Calculated properties

BiPO4 [P21/m], Sn on Bi's site, in the growth that favours it most
functional: r2SCAN with HSE06 band edges
remark: further charges may be stable
E<sub>f</sub>(q = +1, E<sub>F</sub> = E<sub>VBM</sub>): -1.02 eV
E<sub>f</sub>(q = 0, E<sub>F</sub> = E<sub>VBM</sub>): 1.38 eV
E<sub>f</sub>(q = -1, E<sub>F</sub> = E<sub>VBM</sub>): 3.72 eV